First-principles data

- Au2Ge3 (P63/mmc): DFT-HSE06 density of states within about 0.2 eV of the Fermi level 0.368 states/eV per atom
- Ag2Cs3I (P4/mmm, No. 123), -1.5% [100] uniaxial strain: N12-SX calculated band gap 0.40 eV